Computed values

amorphous In-Ga-Zn oxide (In:Ga:Zn = 4:1:1), In atom (bonded to 6 O; 2.85 Å from the defect) at interstitial H (charge -1; as a hydroxyl; nearest metals In at 2.4 Å, Zn at 2.5 Å, In at 2.5 Å, In at 2.8 Å and In at 2.9 Å); HSE06 on r2SCAN geometries (remark: such values missed their lab check, which had only other elements; a learned potential made the glass; metals trap two of the electrons, and in HSE06 such forms are almost never as stable as charge +1; includes a lasting rearrangement of the glass); quadrupole coupling C_Q of ¹¹⁵In: -269 MHz
amorphous In-Ga-Zn oxide (In:Ga:Zn = 2:2:1), In atom (bonded to 6 O at 2.10 to 2.29 Å), defect-free, quenched sample 3; r2SCAN meta-GGA (remark: such values missed their lab check, which had only other elements; a learned potential made the glass; the sign means little, as η is near 1); quadrupole coupling C_Q of ¹¹⁵In: 149 MHz; field-gradient asymmetry η: 0.93
amorphous In-Zn-O with In:Zn = 5:1, In atom (bonded to 6 O; 2.71 Å from the defect) at interstitial H (charge -1; as a hydroxyl; nearest metals In at 2.5 Å, In at 2.6 Å, In at 2.6 Å, In at 2.7 Å and In at 3.0 Å); HSE06 on r2SCAN geometries (remark: such values missed their lab check, which had only other elements; a learned potential made the glass; it may ionize in a larger cell; metals trap two of the electrons, and in HSE06 such forms are almost never as stable as charge +1; includes a lasting rearrangement of the glass); quadrupole coupling C_Q of ¹¹⁵In: -336 MHz
amorphous InGaZnO4 quenched at 3 K/ps, In atom (with a share of the trapped electrons; neighbours O at 2.16, 2.26 and 2.43 Å; nearest metal Zn at 2.92 Å; 3.52 Å from the defect) at interstitial H (charge -1; as a hydroxyl; nearest metals Ga at 2.4 Å, In at 2.7 Å, Ga at 2.7 Å, In at 2.9 Å and Ga at 3.2 Å); HSE06 on r2SCAN geometries (remark: such values missed their lab check, which had only other elements; a learned potential made the glass; it may ionize in a larger cell; metals trap two of the electrons, and in HSE06 such forms are almost never as stable as charge +1); quadrupole coupling C_Q of ¹¹⁵In: -303 MHz; field-gradient asymmetry η: 0.53
In2O3 with an amorphous structure, In atom (with a share of the trapped electrons; neighbours O at 2.10, 2.16, 2.25 and 2.43 Å; nearest metal In at 2.86 Å; 1.75 Å from the defect) at an O vacancy (charge 0; the missing O was bonded to 3 In; nearest metals In at 1.8 Å, In at 1.8 Å, In at 2.5 Å, In at 3.4 Å and In at 3.7 Å); LAK on r2SCAN geometries (remark: such values missed their lab check, which had only other elements; a learned potential made the glass); quadrupole coupling C_Q of ¹¹⁵In: -257 MHz; field-gradient asymmetry η: 0.61
amorphous In-Ga-Zn oxide (In:Ga:Zn = 3:1:1), In atom (bonded to 5 O; 2.61 Å from the defect) at an O vacancy holding two H (charge +2; as one H on metal and a hydroxyl; the missing O was bonded to 3 In and 1 Ga; nearest metals Ga at 1.7 Å, In at 2.3 Å, In at 2.6 Å, In at 2.9 Å and In at 3.3 Å); r2SCAN meta-GGA (remark: such values missed their lab check, which had only other elements; a learned potential made the glass); quadrupole coupling C_Q of ¹¹⁵In: -291 MHz; field-gradient asymmetry η: 0.72
amorphous mixed oxide of indium, gallium and zinc in the atomic proportions 1:2:1, In atom (bonded to 5 O; to 6 O without the defect; 2.87 Å from the defect) at an O vacancy (charge +2; the missing O was bonded to 1 In, 1 Ga and 1 Zn; nearest metals Zn at 2.1 Å, Ga at 2.7 Å, In at 2.9 Å, Zn at 3.4 Å and Ga at 3.5 Å); r2SCAN meta-GGA (remark: such values missed their lab check, which had only other elements; a learned potential made the glass; includes a lasting rearrangement of the glass); quadrupole coupling C_Q of ¹¹⁵In: 363 MHz; field-gradient asymmetry η: 0.40
amorphous In-Ga oxide (In:Ga = 2:1), In atom (bonded to 6 O at 2.08 to 2.35 Å) (the lower in coupling of 2 such), defect-free, quenched sample 2; r2SCAN with semicore states (remark: such values missed their lab check, which had only other elements; a learned potential made the glass); quadrupole coupling C_Q of ¹¹⁵In: 217 MHz
amorphous mixed oxide of indium, gallium and zinc in the atomic proportions 5:1:6, In atom (bonded to 5 O at 2.08 to 2.17 Å), no defects, quench #4; LAK on r2SCAN geometries (remark: such values missed their lab check, which had only other elements; a learned potential made the glass); quadrupole coupling C_Q of ¹¹⁵In: 116 MHz
amorphous In-Ga-O with In:Ga = 3:1, In atom (bonded to 6 O; 3.74 Å from the defect) at an O vacancy holding two H (charge +2; as one H on metal and a hydroxyl; the missing O was bonded to 1 In and 2 Ga; nearest metals Ga at 1.7 Å, Ga at 2.2 Å, In at 2.4 Å, In at 3.2 Å and Ga at 3.4 Å); r2SCAN meta-GGA (remark: such values missed their lab check, which had only other elements; a learned potential made the glass; includes a lasting rearrangement of the glass); quadrupole coupling C_Q of ¹¹⁵In: -230 MHz; field-gradient asymmetry η: 0.51
amorphous mixed oxide of indium, gallium and zinc in the atomic proportions 2:1:1, In atom (bonded to 6 O; 3.93 Å from the defect) at an O vacancy (charge 0; the missing O was bonded to 2 In and 2 Zn; nearest metals Zn at 1.6 Å, In at 1.9 Å, In at 2.2 Å, Zn at 2.4 Å and In at 3.5 Å); r2SCAN meta-GGA (remark: such values missed their lab check, which had only other elements; a learned potential made the glass); quadrupole coupling C_Q of ¹¹⁵In: 170 MHz; field-gradient asymmetry η: 0.79
amorphous In-Zn-O with In:Zn = 1:1, In atom (bonded to 6 O at 2.08 to 2.27 Å), no defects, quench #2; r2SCAN meta-GGA (remark: such values missed their lab check, which had only other elements; a learned potential made the glass); quadrupole coupling C_Q of ¹¹⁵In: 127 MHz; field-gradient asymmetry η: 0.52
amorphous In-Ga-Zn oxide (In:Ga:Zn = 2:1:2), In atom (bonded to 5 O; 3.38 Å from the defect) at interstitial H (charge +1; as a hydroxyl; nearest metals Zn at 2.4 Å, In at 2.5 Å, Ga at 2.5 Å, Ga at 2.5 Å and Zn at 2.6 Å); r2SCAN meta-GGA (remark: such values missed their lab check, which had only other elements; a learned potential made the glass); quadrupole coupling C_Q of ¹¹⁵In: -232 MHz; field-gradient asymmetry η: 0.71
amorphous In-Ga oxide (In:Ga = 1:1), In atom (bonded to 6 O at 2.12 to 2.37 Å), defect-free, quenched sample 4; r2SCAN meta-GGA (remark: such values missed their lab check, which had only other elements; a learned potential made the glass); quadrupole coupling C_Q of ¹¹⁵In: -175 MHz; field-gradient asymmetry η: 0.49
amorphous In-Zn-O with In:Zn = 1:2, In atom (with a share of the trapped electrons; neighbours O at 2.24, 2.32, 2.48 and 2.54 Å; H at 2.06 Å; nearest metal In at 2.82 Å; 2.06 Å from the defect) at an O vacancy holding one H (charge -1; as H on metal; the missing O was bonded to 1 In and 2 Zn; nearest metals Zn at 1.8 Å, Zn at 2.0 Å, In at 2.2 Å, In at 3.2 Å and Zn at 3.3 Å); LAK on r2SCAN geometries (remark: such values missed their lab check, which had only other elements; a learned potential made the glass; it may ionize in a larger cell; metals trap two of the electrons, and in HSE06 such forms are almost never as stable as charge +1); quadrupole coupling C_Q of ¹¹⁵In: -275 MHz; field-gradient asymmetry η: 0.73
amorphous In-Ga-Zn oxide (In:Ga:Zn = 4:2:3), In atom (bonded to 5 O and 1 H; to 6 O without the defect; 1.90 Å from the defect) at an O vacancy holding one H (charge +1; as H on metal; the missing O was bonded to 3 In and 1 Zn; nearest metals In at 2.1 Å, In at 2.3 Å, Zn at 2.4 Å, In at 2.7 Å and Zn at 3.1 Å); r2SCAN meta-GGA (remark: such values missed their lab check, which had only other elements; a learned potential made the glass); quadrupole coupling C_Q of ¹¹⁵In: -114 MHz; field-gradient asymmetry η: 0.76
amorphous mixed oxide of indium, gallium and zinc in the atomic proportions 10:1:1, In atom (bonded to 6 O; 3.84 Å from the defect) at an O vacancy holding one H (charge -1; as H on metal; the missing O was bonded to 4 In; nearest metals In at 1.7 Å, In at 1.9 Å, In at 2.2 Å, In at 3.1 Å and In at 3.7 Å); LAK on r2SCAN geometries (remark: such values missed their lab check, which had only other elements; a learned potential made the glass; it may ionize in a larger cell; metals trap two of the electrons, and in HSE06 such forms are almost never as stable as charge +1); quadrupole coupling C_Q of ¹¹⁵In: -136 MHz
amorphous In-Zn-O with In:Zn = 1:3, In atom (bonded to 5 O; to 6 O without the defect; 2.75 Å from the defect) at interstitial H (charge -1; as H on metal; nearest metals Zn at 1.6 Å, Zn at 1.9 Å, In at 2.7 Å, Zn at 2.9 Å and Zn at 2.9 Å); r2SCAN meta-GGA (remark: such values missed their lab check, which had only other elements; a learned potential made the glass; usually not the lowest form at this charge; includes a lasting rearrangement of the glass; the sign means little, as η is near 1); quadrupole coupling C_Q of ¹¹⁵In: 310 MHz; field-gradient asymmetry η: 0.93
amorphous mixed oxide of indium, gallium and zinc in the atomic proportions 3:1:2, In atom (bonded to 6 O at 2.09 to 2.26 Å), no defects, quench #2; LAK on r2SCAN geometries (remark: such values missed their lab check, which had only other elements; a learned potential made the glass; the sign means little, as η is near 1); quadrupole coupling C_Q of ¹¹⁵In: 121 MHz
amorphous In-Zn oxide (In:Zn = 2:1), In atom (bonded to 5 O; 3.86 Å from the defect) at interstitial H (charge +1; as a hydroxyl; nearest metals In at 2.6 Å, Zn at 2.6 Å, In at 2.7 Å, In at 3.1 Å and In at 3.2 Å); r2SCAN meta-GGA (remark: such values missed their lab check, which had only other elements; a learned potential made the glass; includes a lasting rearrangement of the glass); quadrupole coupling C_Q of ¹¹⁵In: 390 MHz; field-gradient asymmetry η: 0.88